At the RPBE//r²SCAN+rVV10 level, the reaction Br(g) → Br(surface) on Br adsorbed on clean TiN(100), coverage 16.8 nm⁻² (0.71 nm² cell) (remark: not checked against measurements; a rebuilt layer, which a real surface needn't reach; the slab may be too thin) shows an average ΔE of reaction over the coverage range from zero to the present coverage of -1.75 eV.